Simulation summary

At the TASK level, BrI2La in Cmcm, #63 ((010) biaxial strain, ε = +1.5%) shows a calculated band-gap energy of 3.41 eV.